DFT results

r2SCAN+rVV10 run on fluorinated anatase TiO2(101), with 5.2 terminal F and 5.2 bridging F per nm², surface Ti atom (bonded to 4 O and F, and to I of the adsorbate; 1.7 Å below the adsorbate-free surface's top heavy atom) beside reacted SiH2I2 (split into FH2ISi (with F from the slab, with no bond to the surface) and I (on Ti)), adsorbed at a surface density of 0.86 × 10¹⁴ per cm² (remark: other products may be lower) finished: shortest bond length Ti-O = 1.93 Å, longest bond length Ti-O = 2.08 Å, bond length Ti-F = 2.00 Å, bond length Ti-I (to the adsorbate) = 2.58 Å